Relaxed structures from a DFT study of C2H5 adsorbed on Rh(100)

They can include metastable forms and reference structures, such as a clean host or a free molecule. Learned potentials proposed many of the starting structures, and made any amorphous part.

A slab (C2H5Rh80), relaxed in rev-vdW-DF2 with the first 48 atoms held:
87
Lattice="10.7803 0 0 0 10.7803 0 0 0 25" pbc="T T F"
Rh 0 0 6
Rh 2.695 0 6
Rh 5.39 0 6
Rh 8.085 0 6
Rh 0 2.695 6
Rh 2.695 2.695 6
Rh 5.39 2.695 6
Rh 8.085 2.695 6
Rh 0 5.39 6
Rh 2.695 5.39 6
Rh 5.39 5.39 6
Rh 8.085 5.39 6
Rh 0 8.085 6
Rh 2.695 8.085 6
Rh 5.39 8.085 6
Rh 8.085 8.085 6
Rh 1.347 1.347 7.906
Rh 4.043 1.347 7.906
Rh 6.738 1.347 7.906
Rh 9.433 1.347 7.906
Rh 1.347 4.043 7.906
Rh 4.043 4.043 7.906
Rh 6.738 4.043 7.906
Rh 9.433 4.043 7.906
Rh 1.347 6.738 7.906
Rh 4.043 6.738 7.906
Rh 6.738 6.738 7.906
Rh 9.433 6.738 7.906
Rh 1.347 9.433 7.906
Rh 4.043 9.433 7.906
Rh 6.738 9.433 7.906
Rh 9.433 9.433 7.906
Rh 0 0 9.811
Rh 2.695 0 9.811
Rh 5.39 0 9.811
Rh 8.085 0 9.811
Rh 0 2.695 9.811
Rh 2.695 2.695 9.811
Rh 5.39 2.695 9.811
Rh 8.085 2.695 9.811
Rh 0 5.39 9.811
Rh 2.695 5.39 9.811
Rh 5.39 5.39 9.811
Rh 8.085 5.39 9.811
Rh 0 8.085 9.811
Rh 2.695 8.085 9.811
Rh 5.39 8.085 9.811
Rh 8.085 8.085 9.811
Rh 1.347 1.348 11.731
Rh 4.042 1.347 11.732
Rh 6.739 1.348 11.743
Rh 9.433 1.349 11.742
Rh 1.346 4.046 11.728
Rh 4.043 4.046 11.728
Rh 6.742 4.038 11.738
Rh 9.428 4.038 11.739
Rh 1.348 6.738 11.731
Rh 4.041 6.738 11.73
Rh 6.737 6.738 11.733
Rh 9.432 6.737 11.734
Rh 1.347 9.431 11.732
Rh 4.042 9.433 11.733
Rh 6.737 9.433 11.74
Rh 9.433 9.433 11.74
Rh 0.018 2.7 13.549
Rh 5.372 2.702 13.549
Rh 0.003 -0.001 13.553
Rh 2.69 0.001 13.555
Rh 5.383 0.001 13.553
Rh 8.082 0.011 13.618
Rh 2.696 2.695 13.552
Rh 8.08 2.709 13.596
Rh 2.695 5.39 13.556
Rh 5.39 5.391 13.556
Rh 8.085 5.4 13.555
Rh 10.779 5.39 13.557
Rh 0.003 8.082 13.554
Rh 2.695 8.087 13.556
Rh 5.386 8.08 13.553
Rh 8.085 8.087 13.554
C 7.932 0.189 15.692
H 7.812 2.396 15.666
H 6.881 10.731 15.927
H 9.421 1.722 16.144
H 8.579 10.164 16.074
C 8.337 1.551 16.204
H 8.02 1.7 17.255

A slab (C2H5Rh80), relaxed in rev-vdW-DF2 with the first 48 atoms held:
87
Lattice="10.7803 0 0 0 10.7803 0 0 0 25" pbc="T T F"
Rh 0 0 6
Rh 2.695 0 6
Rh 5.39 0 6
Rh 8.085 0 6
Rh 0 2.695 6
Rh 2.695 2.695 6
Rh 5.39 2.695 6
Rh 8.085 2.695 6
Rh 0 5.39 6
Rh 2.695 5.39 6
Rh 5.39 5.39 6
Rh 8.085 5.39 6
Rh 0 8.085 6
Rh 2.695 8.085 6
Rh 5.39 8.085 6
Rh 8.085 8.085 6
Rh 1.347 1.347 7.906
Rh 4.043 1.347 7.906
Rh 6.738 1.347 7.906
Rh 9.433 1.347 7.906
Rh 1.347 4.043 7.906
Rh 4.043 4.043 7.906
Rh 6.738 4.043 7.906
Rh 9.433 4.043 7.906
Rh 1.347 6.738 7.906
Rh 4.043 6.738 7.906
Rh 6.738 6.738 7.906
Rh 9.433 6.738 7.906
Rh 1.347 9.433 7.906
Rh 4.043 9.433 7.906
Rh 6.738 9.433 7.906
Rh 9.433 9.433 7.906
Rh 0 0 9.811
Rh 2.695 0 9.811
Rh 5.39 0 9.811
Rh 8.085 0 9.811
Rh 0 2.695 9.811
Rh 2.695 2.695 9.811
Rh 5.39 2.695 9.811
Rh 8.085 2.695 9.811
Rh 0 5.39 9.811
Rh 2.695 5.39 9.811
Rh 5.39 5.39 9.811
Rh 8.085 5.39 9.811
Rh 0 8.085 9.811
Rh 2.695 8.085 9.811
Rh 5.39 8.085 9.811
Rh 8.085 8.085 9.811
Rh 1.35 1.344 11.732
Rh 6.743 1.347 11.725
Rh 9.436 1.348 11.73
Rh 4.045 1.35 11.727
Rh 1.346 4.041 11.729
Rh 4.045 4.042 11.728
Rh 6.744 4.045 11.726
Rh 9.435 4.043 11.731
Rh 1.349 6.737 11.736
Rh 4.042 6.736 11.739
Rh 6.731 6.745 11.743
Rh 9.433 6.74 11.738
Rh 1.351 9.431 11.738
Rh 4.042 9.436 11.741
Rh 6.73 9.424 11.743
Rh 9.434 9.43 11.738
Rh 5.406 0.026 13.543
Rh 5.391 2.695 13.55
Rh 2.691 5.378 13.547
Rh 5.398 5.368 13.545
Rh 2.689 0.017 13.56
Rh 8.089 0.002 13.555
Rh 10.776 0.001 13.555
Rh 0.003 2.694 13.555
Rh 2.698 2.697 13.553
Rh 8.085 2.695 13.555
Rh 0 5.389 13.556
Rh 8.088 5.389 13.556
Rh 0.017 8.086 13.56
Rh 2.715 8.086 13.618
Rh 5.41 8.094 13.629
Rh 8.095 8.086 13.559
C 3.75 8.081 15.436
H 4.91 7.999 15.452
H 3.631 10.234 15.838
H 3.451 7.116 15.879
C 3.368 9.265 16.311
H 2.288 9.269 16.518
H 3.9 9.232 17.28

A slab (C2H5Rh80), relaxed in rev-vdW-DF2 with the first 48 atoms held:
87
Lattice="10.7803 0 0 0 10.7803 0 0 0 25" pbc="T T F"
Rh 0 0 6
Rh 2.695 0 6
Rh 5.39 0 6
Rh 8.085 0 6
Rh 0 2.695 6
Rh 2.695 2.695 6
Rh 5.39 2.695 6
Rh 8.085 2.695 6
Rh 0 5.39 6
Rh 2.695 5.39 6
Rh 5.39 5.39 6
Rh 8.085 5.39 6
Rh 0 8.085 6
Rh 2.695 8.085 6
Rh 5.39 8.085 6
Rh 8.085 8.085 6
Rh 1.347 1.347 7.906
Rh 4.043 1.347 7.906
Rh 6.738 1.347 7.906
Rh 9.433 1.347 7.906
Rh 1.347 4.043 7.906
Rh 4.043 4.043 7.906
Rh 6.738 4.043 7.906
Rh 9.433 4.043 7.906
Rh 1.347 6.738 7.906
Rh 4.043 6.738 7.906
Rh 6.738 6.738 7.906
Rh 9.433 6.738 7.906
Rh 1.347 9.433 7.906
Rh 4.043 9.433 7.906
Rh 6.738 9.433 7.906
Rh 9.433 9.433 7.906
Rh 0 0 9.811
Rh 2.695 0 9.811
Rh 5.39 0 9.811
Rh 8.085 0 9.811
Rh 0 2.695 9.811
Rh 2.695 2.695 9.811
Rh 5.39 2.695 9.811
Rh 8.085 2.695 9.811
Rh 0 5.39 9.811
Rh 2.695 5.39 9.811
Rh 5.39 5.39 9.811
Rh 8.085 5.39 9.811
Rh 0 8.085 9.811
Rh 2.695 8.085 9.811
Rh 5.39 8.085 9.811
Rh 8.085 8.085 9.811
Rh 1.348 1.347 11.73
Rh 4.041 1.348 11.732
Rh 6.738 1.349 11.731
Rh 9.436 1.349 11.728
Rh 1.347 4.043 11.734
Rh 4.042 4.042 11.739
Rh 6.739 4.043 11.743
Rh 9.428 4.048 11.739
Rh 1.348 6.738 11.733
Rh 4.043 6.738 11.74
Rh 6.738 6.737 11.743
Rh 9.428 6.734 11.737
Rh 1.348 9.435 11.73
Rh 4.042 9.433 11.733
Rh 6.737 9.433 11.731
Rh 9.437 9.433 11.727
Rh 8.09 2.677 13.549
Rh 8.092 8.104 13.549
Rh 0 0.001 13.556
Rh 2.697 0.001 13.556
Rh 5.391 0.005 13.555
Rh 8.085 -0.001 13.552
Rh 0 2.696 13.557
Rh 2.692 2.692 13.554
Rh 5.389 2.692 13.553
Rh 0.01 5.391 13.555
Rh 2.697 5.39 13.554
Rh 5.402 5.393 13.619
Rh 8.099 5.395 13.598
Rh 0 8.085 13.556
Rh 2.69 8.089 13.553
Rh 5.391 8.092 13.553
C 5.588 5.529 15.692
H 7.793 5.711 15.653
H 5.319 6.57 15.938
H 7.164 4.082 16.134
H 4.806 4.854 16.074
C 6.964 5.161 16.194
H 7.115 5.483 17.243

A slab (C2H5Rh80), relaxed in rev-vdW-DF2 with the first 48 atoms held:
87
Lattice="10.7803 0 0 0 10.7803 0 0 0 25" pbc="T T F"
Rh 0 0 6
Rh 2.695 0 6
Rh 5.39 0 6
Rh 8.085 0 6
Rh 0 2.695 6
Rh 2.695 2.695 6
Rh 5.39 2.695 6
Rh 8.085 2.695 6
Rh 0 5.39 6
Rh 2.695 5.39 6
Rh 5.39 5.39 6
Rh 8.085 5.39 6
Rh 0 8.085 6
Rh 2.695 8.085 6
Rh 5.39 8.085 6
Rh 8.085 8.085 6
Rh 1.347 1.347 7.906
Rh 4.043 1.347 7.906
Rh 6.738 1.347 7.906
Rh 9.433 1.347 7.906
Rh 1.347 4.043 7.906
Rh 4.043 4.043 7.906
Rh 6.738 4.043 7.906
Rh 9.433 4.043 7.906
Rh 1.347 6.738 7.906
Rh 4.043 6.738 7.906
Rh 6.738 6.738 7.906
Rh 9.433 6.738 7.906
Rh 1.347 9.433 7.906
Rh 4.043 9.433 7.906
Rh 6.738 9.433 7.906
Rh 9.433 9.433 7.906
Rh 0 0 9.811
Rh 2.695 0 9.811
Rh 5.39 0 9.811
Rh 8.085 0 9.811
Rh 0 2.695 9.811
Rh 2.695 2.695 9.811
Rh 5.39 2.695 9.811
Rh 8.085 2.695 9.811
Rh 0 5.39 9.811
Rh 2.695 5.39 9.811
Rh 5.39 5.39 9.811
Rh 8.085 5.39 9.811
Rh 0 8.085 9.811
Rh 2.695 8.085 9.811
Rh 5.39 8.085 9.811
Rh 8.085 8.085 9.811
Rh 1.347 1.347 11.733
Rh 6.737 1.348 11.743
Rh 9.432 1.347 11.74
Rh 4.047 1.351 11.738
Rh 1.348 4.042 11.734
Rh 4.047 4.038 11.739
Rh 6.736 4.042 11.743
Rh 9.433 4.043 11.739
Rh 1.347 6.739 11.731
Rh 4.039 6.737 11.728
Rh 6.737 6.737 11.731
Rh 9.434 6.737 11.732
Rh 1.347 9.431 11.73
Rh 4.039 9.433 11.728
Rh 6.738 9.432 11.732
Rh 9.433 9.432 11.733
Rh 5.386 5.409 13.549
Rh 5.384 10.762 13.549
Rh 2.695 0 13.556
Rh 2.685 2.695 13.555
Rh 5.376 2.69 13.597
Rh 8.073 2.693 13.619
Rh 10.778 2.696 13.555
Rh 0.003 5.393 13.554
Rh 2.695 5.389 13.557
Rh 8.086 5.393 13.553
Rh 2.695 8.085 13.556
Rh 5.39 8.086 13.552
Rh 8.084 8.081 13.555
Rh 10.779 8.085 13.556
Rh 0.005 10.776 13.554
Rh 8.084 10.774 13.553
H 5.686 2.388 15.656
C 7.89 2.565 15.693
H 8.156 1.524 15.941
H 8.674 3.24 16.072
H 6.318 4.018 16.129
C 6.515 2.938 16.195
H 6.365 2.623 17.246
